Computed values

Calculations on the (010) surface of Na5LiC6 [Imm2] (12.1 Å film) with WC (remark: doubtful: it includes the strain energy of another functional's geometry) yield a surface energy σ of 0.45 J m-2. With MACE-MPA-0 (machine-learned potential), we obtain for a neutral O vacancy (V$_\text{O}$) (2-fold site) in monoclinic KO$_3$Cl (40-atom cell, from the pure elements) an E$_{form}$ of 1.22 eV. With DFT (PBEsol), we obtain for As on the Si site (As$_\text{Si}$) (site 1 of 8) in Ge1 Si2 [P3m1, trigonal] (1 in 32) a unit-cell edge length a of 3.900 Å, a unit-cell parameter c of 19.05 Å, an average distance from the impurity site to the 4 nearest atoms of 2.468 Å and a relative change in volume per atom of 0.214 %. Calculations on ordered Si$_{0.5}$Ge$_{0.25}$Sn$_{0.25}$ [P$\bar{4}$m2, tetragonal] with DFT-LDA yield a computed ε(lowest unoccupied) − ε(highest occupied) of 0.065 eV and a computed widest DOS gap near the Fermi level E$_F$ of 0.299 eV. With PBE0, we obtain for the neutral Ti self-interstitial (Ti$_\text{i}$) in O4 Si1 Ti1 [F$\bar{4}$3m, cubic] (24-atom cell) a computed widest DOS gap near the Fermi level E$_F$ of 3.267 eV, a computed ε(lowest unoccupied) − ε(highest occupied) of 1.098 eV, a net μ$_{spin}$ per cell of 2 μB and a maximum spin magnetic moment on a single atom of 1.699 μB. Calculations on Ge substituting for Sb in zinc-blende InSb [F-43m] (1 in 16) with HSEsol (remark: doubtful: the run may have ended in a false, metastable or unconverged electronic or spin state) yield a net μ$_{spin}$ per cell of 3 μB and a maximum spin magnetic moment on a single atom of 0.147 μB. Calculations on the (0 1 0) surface of N2 Ta1 W1 [Cm, monoclinic] (4.5 Å film) with DFT (PBEsol) yield an electron work function of 3.79 eV. Calculations on Cl1 Mg2 P1 [P$\bar{6}$m2, hexagonal] with GLLB-SC yield a harmonic mean of the directional hole effective masses of 0.797 m_e.